formula, system, method, remark, electron-impact TICS at 12 eV [Å²], electron-impact TICS at 15 eV [Å²], electron-impact TICS at 20 eV [Å²], electron-impact TICS at 30 eV [Å²], electron-impact TICS at 50 eV [Å²], electron-impact TICS at 70 eV [Å²]
gaseous SnH(OH)3, name: hydridotrihydroxotin, binary-encounter-Bethe (BEB) theory on G0W0 levels//ωB97X-D3(BJ), not checked against measurements, 0.0472, 0.942, 2.99, 6.09, 8.93, 9.76
gaseous ZnCl(OH), name: chloro(hydroxo)zinc, binary-encounter-Bethe (BEB) theory on G0W0 levels//ωB97X-D3(BJ), not checked against measurements, 0.0448, 0.967, 2.61, 5.05, 7.31, 7.99